{"formula": "monoclinic TlPuO5As", "sg": "C2/c", "xc": "r²SCAN+U", "other spins edge below the valence band top [eV]": 0.56, "other spins edge above the conduction band bottom [eV]": 1.45}
{"formula": "joegoldsteinite (Cr2MnS4)", "xc": "r2SCAN", "other spins edge below the valence band top [eV]": 0.00, "other spins edge above the conduction band bottom [eV]": 0.18}
{"formula": "Tl3CeBr6", "sg": "P21/c", "xc": "r²SCAN+U", "other spins edge below the valence band top [eV]": 0.95, "other spins edge above the conduction band bottom [eV]": 0.81}
{"formula": "triclinic Fe3VSb2P6O24", "sg": "P1", "xc": "r²SCAN+U", "other spins edge below the valence band top [eV]": 1.52, "other spins edge above the conduction band bottom [eV]": 0.03}
{"formula": "monoclinic C6H13Cl3CoN2", "sg": "P21", "xc": "r²SCAN+rVV10", "other spins edge below the valence band top [eV]": 0.68, "other spins edge above the conduction band bottom [eV]": 2.20}
{"formula": "Gd3AgSiS7", "sg": "P63", "xc": "r2SCAN", "other spins edge below the valence band top [eV]": 0.04, "other spins edge above the conduction band bottom [eV]": 0.07}
{"formula": "tetragonal FeMg30CuO32", "sg": "P4/mmm", "xc": "r²SCAN+U", "other spins edge below the valence band top [eV]": 0.30, "other spins edge above the conduction band bottom [eV]": 3.18}
{"formula": "orthorhombic PuHgRbS3", "sg": "Cmcm", "xc": "r²SCAN+rVV10", "other spins edge below the valence band top [eV]": 1.59, "other spins edge above the conduction band bottom [eV]": 0.19}
{"formula": "orthorhombic ordered Sr1.5Ca0.5MnTiO6", "sg": "Cmm2", "xc": "r²SCAN+U", "other spins edge below the valence band top [eV]": 0.07, "other spins edge above the conduction band bottom [eV]": 0.02}
{"formula": "BiFe2SnO6", "sg": "P1", "xc": "r²SCAN+U", "other spins edge below the valence band top [eV]": 0.69, "other spins edge above the conduction band bottom [eV]": 1.03}
{"formula": "K2InPuBr6", "sg": "P21/c", "xc": "r²SCAN+U", "other spins edge below the valence band top [eV]": 0.32, "other spins edge above the conduction band bottom [eV]": 1.66}
{"formula": "monoclinic PuMgCuSe3", "sg": "P21/m", "xc": "r2SCAN", "other spins edge below the valence band top [eV]": 0.21, "other spins edge above the conduction band bottom [eV]": 1.04}
{"formula": "orthorhombic Ce2SiO4Te", "sg": "Pbcm", "xc": "r²SCAN+U", "other spins edge below the valence band top [eV]": 0.03, "other spins edge above the conduction band bottom [eV]": 0.76}
{"formula": "tetragonal PaCrF6", "sg": "I4/mmm", "xc": "r²SCAN+U", "other spins edge below the valence band top [eV]": 5.68, "other spins edge above the conduction band bottom [eV]": 0.69}
{"formula": "Mn2OF3", "sg": "Pnma", "xc": "r²SCAN+U", "other spins edge below the valence band top [eV]": 1.76, "other spins edge above the conduction band bottom [eV]": 1.89}
{"formula": "monoclinic GeVF5", "sg": "C2/c", "xc": "r²SCAN+U", "other spins edge below the valence band top [eV]": 1.14, "other spins edge above the conduction band bottom [eV]": 1.24}
{"formula": "hexagonal CuCe3SiS7", "sg": "P63", "xc": "r2SCAN", "other spins edge below the valence band top [eV]": 1.02, "other spins edge above the conduction band bottom [eV]": 0.26}
{"formula": "FrEuPS4", "sg": "P21/m", "xc": "r²SCAN+rVV10", "other spins edge below the valence band top [eV]": 2.36, "other spins edge above the conduction band bottom [eV]": 0.00}
{"formula": "Ca2FeReO6", "sg": "P21/c", "xc": "r²SCAN+U", "other spins edge below the valence band top [eV]": 1.37, "other spins edge above the conduction band bottom [eV]": 0.48}
{"formula": "tetragonal Ni2ZnO4", "sg": "I41/amd", "xc": "r²SCAN+U", "other spins edge below the valence band top [eV]": 1.04, "other spins edge above the conduction band bottom [eV]": 1.47}
{"formula": "Na2UGeTe4", "sg": "P2/m", "xc": "r²SCAN+rVV10", "other spins edge below the valence band top [eV]": 0.26, "other spins edge above the conduction band bottom [eV]": 0.95}
{"formula": "monoclinic Yb2RaF8", "sg": "C2/m", "xc": "r2SCAN", "other spins edge below the valence band top [eV]": 0.94, "other spins edge above the conduction band bottom [eV]": 5.42}
{"formula": "tetragonal NiRb3O2", "sg": "P41212", "xc": "r2SCAN", "other spins edge below the valence band top [eV]": 0.49, "other spins edge above the conduction band bottom [eV]": 0.38}
{"formula": "Sr2DyMoO6", "sg": "P21/c", "xc": "r²SCAN+U", "other spins edge below the valence band top [eV]": 1.85, "other spins edge above the conduction band bottom [eV]": 0.54}
{"formula": "triclinic Mo2O13P3", "sg": "P-1", "xc": "r²SCAN+U", "other spins edge below the valence band top [eV]": 1.20, "other spins edge above the conduction band bottom [eV]": 0.02}
{"formula": "orthorhombic AmBr2", "sg": "Pnma", "xc": "r²SCAN+rVV10", "other spins edge below the valence band top [eV]": 3.60, "other spins edge above the conduction band bottom [eV]": 0.51}
{"formula": "monoclinic CrCoLa2O6", "sg": "P21/c", "xc": "r²SCAN+U", "other spins edge below the valence band top [eV]": 0.95, "other spins edge above the conduction band bottom [eV]": 0.26}
{"formula": "triclinic MnCa2SbO6", "sg": "P-1", "xc": "r²SCAN+U", "other spins edge below the valence band top [eV]": 1.23, "other spins edge above the conduction band bottom [eV]": 1.33}
{"formula": "tetragonal Pd2GdNaF8", "sg": "I422", "xc": "r2SCAN", "other spins edge below the valence band top [eV]": 0.00, "other spins edge above the conduction band bottom [eV]": 0.05}
{"formula": "trigonal RhMn2O6", "sg": "P-31m", "xc": "r²SCAN+U+rVV10", "other spins edge below the valence band top [eV]": 0.31, "other spins edge above the conduction band bottom [eV]": 2.08}
{"formula": "rhombohedral W2NiLa2Ba2O12", "sg": "R-3m", "xc": "r²SCAN+U", "other spins edge below the valence band top [eV]": 0.40, "other spins edge above the conduction band bottom [eV]": 0.01}
{"formula": "orthorhombic PuNa2Br6", "sg": "Pnnm", "xc": "r²SCAN+U", "other spins edge below the valence band top [eV]": 0.06, "other spins edge above the conduction band bottom [eV]": 1.17}